Computed values

Formula & Symmetry & Case & Theory & Remark & Result & expt. \\
\hline
HfZrS$_2$Se$_2$ & Cm, #8 & nanosheet, 1L nanosheet & r2SCAN+D3(BJ) & doubtful & E$_{vac}$ − E$_{VBM}$ 6.2 eV & - \\
BaSrHf2O6 & Cmmm & - & DFT (PBE) & - & D$_{calc}$ 7.805 g/cm^3; avg. NN distance r$_{NN}$ 2.227 Å; cell length a 8.284 Å; lattice parameter b 8.329 Å; unit-cell parameter c 4.181 Å; average distance between Sr and its 8 nearest neighbours 2.850 Å & - \\
AuCrS₂ & R3̄m, rhombohedral & neutral C interstitial, 32-site supercell & DFT (PBEsol) & - & total spin moment per cell 2 μB; maximum site-projected spin moment 2.529 μB & - \\
TiCuAl$_2$(1 0 0) surface & Pmn2$_1$, #31 & 4.1 Å thin film & DFT (PBEsol) & - & avg. NN distance r$_{NN}$ 2.515 Å; film thickness t from the outermost nuclear positions 2.413 Å; smallest interatomic separation 2.496 Å & - \\
corundum-type rhodium(III) oxide(0001) surface & - & 4.6 Å thin film & optB88-vdW & - & electron affinity χ 5.0 eV & - \\
As$_2$Se$_3$ (arsenic triselenide) & R$\bar{3}$m, #166 & nanosheet, 2 monolayers & DFT-LDA & - & electron affinity χ 4.7 eV & - \\
ordered Sn$_{0.5}$Si$_{0.5}$O$_2$(1 0 0) surface & P$\bar{4}$2$_1$m, #113 & 9.1 Å thin film & PBE+D3(BJ) & - & electron affinity χ 5.5 eV & - \\
MgAgAs-type TiPtGe(1 1 0) surface & - & 6.3 Å thin film & DFT (PBE) & - & electron work function 4.2 eV & - \\
Na$_4$AgCl$_5$ & Immm, #71 & Se$_\text{Cl}$ (site 2 of 3), 1 in every 15 substituted & DFT (PBE) & - & total spin moment per cell 1 μB; maximum site-projected spin moment 0.186 μB & - \\
MnP-type nickel germanide(0 1 0) surface & - & 3.5 Å thin film & DFT (PBE) & - & avg. NN distance r$_{NN}$ 2.389 Å; film thickness t from the outermost nuclear positions 2.650 Å; smallest interatomic separation 2.389 Å & - \\
Li2MgSi & P-43m & neutral Mg vacancy (next to 8 Li, 2 Mg and 4 Si), 32-atom cell, from the pure elements & DFT (PBEsol) & - & formation enthalpy 0.5 eV & - \\
RuNiAl$_2$ & P4/mmm, #123 & neutral Al$_\text{Ru}$, 32-atom cell, μ$_i$ = μ$_i$(pure element) & r2SCAN meta-GGA & - & formation enthalpy 1.4 eV & - \\
cotunnite-type calcium hydride & Pnma, #62 & - & AM05 & - & theoretical smallest direct gap 3.579 eV & - \\
β-tin-type indium antimonide(1 0 0) surface & - & 5.8 Å thin film & DFT-LDA & - & electron work function 4.5 eV & InSb (zinc blende, F-43m): work function 4.77 eV \\
MoSi$_5$C$_6$ & Cm, #8 & P$_\text{C}$ (site 6 of 6), 1 in every 18 substituted & RPBE & doubtful: it includes the strain energy of another functional's geometry & substitutional energy -0.3 eV & - \\
NbPt$_2$Al$_3$ & Pmc2$_1$, #26 & Pd$_\text{Pt}$ (9-fold site), 25% Pd-doped & DFT (PBE) & - & cell length a 4.163 Å; lattice parameter b 8.260 Å; unit-cell parameter c 5.478 Å; mean dopant-site bond length (CN = 9) 2.763 Å; volumetric strain based on volume per atom 0.058 % & - \\
AgAl(10$\bar{1}$0) surface & P$\bar{3}$m1, #164 & 7.7 Å thin film & DFT (PBE) & - & γ$_{surf}$ 0.6 J/m2 & - \\
Na3As-type sodium phosphide & - & Se$_\text{P}$, 1 in every 6 substituted & PBE+D3 & doubtful & total spin moment per cell 0.001 μB; maximum site-projected spin moment 0.000 μB & - \\
NbS2 & P63/mmc & neutral Nb vacancy, 24-atom cell & PBE+D3(BJ) & - & mean radial shift ⟨Δr⟩ of the defect's first neighbours (negative if inward) 0.011 Å; maximum host-atom displacement Δr$_{max}$ 0.062 Å & - \\
HfSnS2Se2 & - & Sb substituting for Sn in a sheet, 16.7% Sb & DFT (PBEsol) & doubtful & electronic DOS in a window of about ±0.4 eV centered on the Fermi energy 0.150 states/eV per atom & - \\
ordered Sn$_{0.5}$Ge$_{0.25}$Si$_{0.25}$ & P3m1, #156 & - & r2SCAN meta-GGA & - & cell length a 4.251 Å; unit-cell parameter c 7.149 Å; D$_{calc}$ 5.019 g/cm^3; avg. NN distance r$_{NN}$ 2.588 Å; d$_{min}$ (non-H atoms only) 2.549 Å & - \\
HfNiAl & P$\bar{6}$2m, #189 & - & DFT (PBEsol) & - & D$_{calc}$ 9.618 g/cm^3; avg. NN distance r$_{NN}$ 2.541 Å; cell length a 6.812 Å; unit-cell parameter c 3.405 Å; average distance between Hf and its 11 nearest neighbours 2.828 Å & - \\
ordered Ge$_{0.875}$Si$_{0.125}$ & Cmm2, #35 & neutral O$_\text{i}$, Ge-rich environment, 32 atoms per supercell & DFT (PBEsol) & - & formation enthalpy -2.1 eV & - \\
Li$_2$GeO$_3$ (lithium metagermanate) & Cmc2$_1$, #36 & Al$_\text{Ge}$, 1 in every 6 substituted & r2SCAN meta-GGA & - & total spin moment per cell 1 μB; maximum site-projected spin moment 0.369 μB & - \\
ordered HgSe$_{0.8}$Te$_{0.2}$ & I$\bar{4}$m2, #119 & - & MACE-MPA-0 (machine-learned potential) & - & formation enthalpy -0.2 eV atom⁻¹ & - \\
NbC (niobium carbide) & F$\bar{4}$3m, #216 & - & DFT (PBE) & - & electronic DOS in a window of about ±0.2 eV centered on the Fermi energy 0.497 states/eV per atom; mean Fermi velocity ⟨v$_F$⟩ 5.339 10⁵ m/s & - \\
beta-magnesium chloride & P$\bar{3}$m1, #164 & neutral Li$_\text{i}$, Mg-rich environment, 27 atoms per supercell & optB88-vdW & doubtful: it includes the strain energy of another functional's geometry & formation enthalpy 1.7 eV & - \\
AuAg$_3$ & - & (111) slab, ~10 Å thick, outermost Ag replaced by In & DFT-LDA & doubtful & electronic DOS in a window of about ±0.2 eV centered on the Fermi energy 0.247 states/eV per atom & - \\
NiSi & - & (001) film, about 14 Å thick, with Pd for the outermost Ni & PBE+rVV10L & - & electronic DOS in a window of about ±0.2 eV centered on the Fermi energy 0.333 states/eV per atom & - \\
CdHgPCl & R3m, #160 & - & PBE+D3(BJ) & doubtful & polycrystalline shear modulus in the Voigt-Reuss-Hill approximation 6.49 GPa; Hill-averaged Young's modulus 18.17 GPa; C$_{11}$ 74.41 GPa; C$_{12}$ 42.75 GPa; C$_{13}$ 11.56 GPa; C$_{33}$ 31.08 GPa & - \\
TiNiSi$_2$(1 0 0) surface & Pmn2$_1$, #31 & 7.6 Å thin film & PET-MAD-S 1.6 (machine-learned potential) & - & γ$_{surf}$ 1.6 J/m2 & - \\
Hf$_3$ZrS$_4$Se$_4$ & P3m1, #156 & nanosheet, 1L nanosheet & PBE+D3(BJ) & - & avg. NN distance r$_{NN}$ 2.586 Å; vertical distance between the top and bottom atoms 3.034 Å; cell length a 7.365 Å & - \\